DFT results

compound	symmetry	case	method	HSE06 electron affinity of the most stable surface [eV]
Ag2Nb3O7F3	P2_1, no. 4	(100) slab	HSE06, with the vacuum from r2SCAN+rVV10	6.21